First-principles data

ZrTa4C5 [No. 166], +1.6% [0001] uniaxial strain by DFT (r2SCAN) -> density of states within about 0.2 eV of the Fermi level 0.277 states/eV per atom, energy relative to the unstrained cell 4.183 meV/atom, uniaxial stress, positive in tension 7.207 GPa
B3PAsSb [No. 44] by DFT (LDA) -> density 5.170 g/cm³, mean distance to the nearest neighbour 2.050 Å, lattice constant a 3.392 Å, lattice constant b 3.396 Å, lattice constant c 14.50 Å, mean distance from the B site to its 4 nearest neighbours 2.086 Å
Mg2CdZnS4 [Pm], +2.25% biaxial strain in the (010) plane, other dimensions held by DFT-PBEsol -> mean distance to the nearest neighbour 2.428 Å, shortest distance from Zn to its first shell of neighbours 2.374 Å, longest distance from Zn to its first shell of neighbours 2.401 Å
Fe3Co [R-3m] by MEAM (force field) -> volume 12 Å³ per atom
Na3H6TaO7 [No. 146], biaxially strained by +0.8% in the (0001) plane by hybrid DFT (HSE06) -> theoretical band gap 5.9 eV
germanium dioxide [No. 15] by MACE-MPA-0 (machine-learned potential) -> formation energy -1.8 eV per atom; vs experiment: GeO2 (phase not stated): formation enthalpy = -580 kJ/mol, or -2.004 eV/atom (298 K)
Y2CdSe4 [No. 227] by RPBE -> electron effective mass 0.17 electron masses
Cd5BeS3Se3 [No. 156] by DFT (r2SCAN) -> elastic Debye temperature 209.7 K
Ga3AlAs4 [No. 25] by DFT-PBEsol -> lattice constant a 4.010 Å, lattice constant b 8.024 Å, lattice constant c 5.656 Å, density 4.889 g/cm³, mean distance to the nearest neighbour 2.452 Å, shortest distance from As to its first shell of neighbours 2.450 Å
HZO [No. 11] by HSE06@PBE -> theoretical smallest direct gap 6.311 eV
α-quartz SiO2 [P3221] by GW (G₀W₀@PBE) -> theoretical band gap 8.8 eV; vs experiment: band gap = 9.0 eV (quartz, approximate)
Sn2ScTaO6 [No. 123] by DFT-PBE -> formation energy -2.2 eV per atom
alpha-cesium chloride, biaxially strained by -1.5% in the (111) plane by B3PW91 -> theoretical band gap 7.2 eV; vs experiment: unstrained CsCl (Pm-3m): band gap = 8.3 eV
YPbPI2 [P-6m2], at 2 GPa by PBE+D3(BJ) -> lowest optical phonon at the zone centre (negative if imaginary) -131.4 cm⁻¹
ZrNbN2 [P4/mmm], +1% biaxial strain in the (001) plane by DFT (LDA) -> density of states within about 0.2 eV of the Fermi level 0.446 states/eV per atom
InAlPAs [No. 160], biaxially strained by +1% in the (0001) plane by DFT-PBEsol -> strain normal to the (0001) plane -0.568 %
CoCu2 [Fm-3m] by DFT (LDA) -> volume 13 Å³ per atom
Ag3CuNi2Sn2 [P-4m2], -0.8% biaxial strain in the (001) plane by SevenNet-0 (machine-learned potential) -> energy relative to the unstrained cell 0.448 meV/atom, mean in-plane stress, positive in tension -0.579 GPa
Nb2ZrRe [P2/m] by MACE-MPA-0 (machine-learned potential) -> shear modulus (Hill average) 64.01 GPa, Young's modulus (Hill average) 174.1 GPa, Poisson's ratio (Hill average) 0.360, longitudinal speed of sound in a polycrystal 5.241 km/s, transverse speed of sound in a polycrystal 2.454 km/s, elastic Debye temperature 313.3 K
SnGe [No. 156] by DFT (r2SCAN) -> elastic constant C44 27.79 GPa, Poisson's ratio (Hill average) 0.259, Vickers hardness (empirical estimate) 4.547 GPa, longitudinal speed of sound in a polycrystal 4.104 km/s, transverse speed of sound in a polycrystal 2.340 km/s, elastic Debye temperature 252.3 K
PdCoSi4 [No. 123] by DFT (r2SCAN) -> density of states within about 0.2 eV of the Fermi level 0.208 states/eV per atom
TiV3O8 [No. 10], biaxially strained by +0.5% in the (001) plane by DFT (LDA) -> density of states within about 0.4 eV of the Fermi level 0.503 states/eV per atom, spin polarisation near the Fermi level 79.96 %, largest spin moment on one atom 1.309 μB
Cs6OCl4 [R-3c] by PBEsol+D3(BJ) (remark: doubtful: it includes the strain energy of another functional's geometry) -> formation energy -1.9 eV per atom
TiCoAg2Al2 [No. 38] by DFT-PBE -> formation energy -0.1 eV per atom
MgIrAs2 [No. 160], under 4.5 GPa by DFT-PBE -> density of states within about 0.2 eV of the Fermi level 0.509 states/eV per atom, mean Fermi velocity 5.055 10⁵ m/s
K2PbBrF6 [No. 225] by LAK -> density of states within about 0.2 eV of the Fermi level 0.898 states/eV per atom
AgFeC2O6 [No. 148], -3% [0001] uniaxial strain by PBE0 (remark: not the ground state) -> largest spin moment on one atom 4.121 μB
ZrMoN2 [No. 164], biaxially strained by +0.5% in the (0001) plane by DFT-PBEsol -> strain normal to the (0001) plane -0.279 %
Zn3P2 [Ia-3], +3% biaxial strain in the (001) plane, other dimensions held by PET-MAD-S 1.6+D3(BJ) (machine-learned potential) -> energy relative to the unstrained cell 16.58 meV/atom, mean in-plane stress, positive in tension 4.678 GPa
NbMn [No. 65] by DFT-PBEsol -> magnetic moment 0.3 μB per atom
SnAsGe2 [No. 25] by DFT (r2SCAN) -> density of states within about 0.2 eV of the Fermi level 0.363 states/eV per atom, mean Fermi velocity 10.10 10⁵ m/s
Hf3ZrTi2N6 [No. 2], biaxially strained by +0.8% in the (001) plane by DFT (LDA) -> density of states within about 0.4 eV of the Fermi level 0.370 states/eV per atom